Computed values

| Formula | Functional | Remark | Result |
|---|---|---|---|
| CdZnTe2 (001) contacted by Sn | DFT-r2SCAN | - | interface energy 0.403 J/m² |
| Fm-3m Pt(100) on P212121 BaSiO3(001) | r2SCAN+rVV10 | this method failed a lab check: work of separation | work of separation 1.08 J/m² |
| Ba4As2O (001)/NaYS2 (0001) interface, fit 2 | r2SCAN+rVV10 | - | work of separation 0.902 J/m²; shortest distance across 2.70 Å; interface dipole 2.45 eV |
| Zr (10-11)/Cu2GeTe3 (010) interface | r2SCAN+rVV10 | - | work of separation 2.42 J/m²; shortest distance across 2.71 Å; contact potential -0.781 eV |
| CaO2 (001)/RbN3 (101) interface, fit 2 | r2SCAN+rVV10 | - | work of separation 0.345 J/m²; shortest distance across 2.55 Å; interface dipole 1.06 eV |
| TiAl (110)/Nd2O2Te (102) interface | r2SCAN+rVV10 | - | shortest distance across 1.92 Å; interface dipole 1.81 eV |
| Sr3Ti2O7 (001)/SrS (100) interface | r2SCAN+rVV10 | - | work of separation 0.461 J/m²; shortest distance across 2.50 Å; interface dipole -0.424 eV |
| Ag3PS4 (110)/AlN (10-10) interface | r2SCAN+rVV10 | - | work of separation 1.17 J/m²; shortest distance across 2.16 Å; interface dipole 0.294 eV |
| CaHf gate electrode on a-ZrO2 | DFT-r2SCAN | a learned potential made the glass | work function of the parted electrode 2.97 eV; unrelaxed work of separation 3.39 J/m² |
| CaMg2N2 (0001)/Nb2O5 (001) interface | r2SCAN+rVV10 | - | work of separation 1.38 J/m²; shortest distance across 1.85 Å; interface dipole -2.01 eV |
| I4/mcm CuAl2(101) on Pm-3m RbAu(110) | r2SCAN+rVV10 with HSE06 band edges | this method failed a lab check: a barrier's change between two metals on one substrate | electron barrier -0.276 eV; hole barrier 0.456 eV |
| Cu (100)/Ba4As2O (001) interface | r2SCAN+rVV10 | this method failed a lab check: work of separation | work of separation 1.01 J/m² |
| amorphous SiO2/HfO2 with an oxide layer of 75% La and 25% Sc | DFT-r2SCAN | a learned potential made the glass | threshold shift -0.598 V; added thickness 2.75 Å; energy per cation from its crystalline oxide -0.366 eV |
| Rh (111) on YF3 (001) | r2SCAN+rVV10 | - | spacing 2.23 Å |
| V2AlC (0001)/ε-GaSe (0001) interface | r2SCAN+rVV10 with HSE06 band edges | this method failed a lab check: a barrier's change between two metals on one substrate | electron barrier 0.727 eV; hole barrier 1.05 eV |
| Pnma LaLuO3(100) on P4mm BaTiO3(110) | r2SCAN+rVV10 | - | work of separation 2.72 J/m²; shortest distance across 1.98 Å; interface dipole -0.487 eV |
| Os (0001) on SnO2 (101) | r2SCAN+rVV10 | - | spacing 1.81 Å |
| hexagonal Co (0001)/AlInAs2 (100) [zincblende (110)] interface | r2SCAN+rVV10 | - | shortest distance across 2.42 Å; interface dipole 0.729 eV |
| ZrSeS/MoSSe bilayer | HSE06 with r2SCAN's spin-orbit shift | - | theoretical lower sheet's gap 1.94 eV; theoretical upper sheet's gap 1.38 eV |
| Au (100)/Te2SO7 (010) interface | r2SCAN+rVV10 | - | shortest distance across 2.85 Å; interface dipole 0.363 eV |
| Cr2AlC (0001)/Rh (111) interface, fit 2 | r2SCAN+rVV10 | - | work of separation 5.62 J/m²; shortest distance across 2.25 Å; contact potential -0.471 eV |
| Al (100)/AlP (100) interface, fit 2 | r2SCAN+rVV10 with HSE06 band edges | this method failed a lab check: a barrier's change between two metals on one substrate | electron barrier 0.840 eV; hole barrier 1.43 eV |
| GaAs0.625P0.375/Al0.1875Ga0.8125As on GaAs(001) | HSE06 + SOC | - | electron barrier from the first layer into the second -0.0776 eV; hole barrier from the first layer into the second 0.00607 eV; theoretical first layer's gap 1.61 eV; theoretical second layer's gap 1.53 eV |
| ZnGeAs2 (110)/NdRhO3 (100) heterojunction | r2SCAN+rVV10 with HSE06 band edges | 4f levels left out | valence offset (film less substrate) 0.861 eV; conduction offset (film less substrate) -0.380 eV |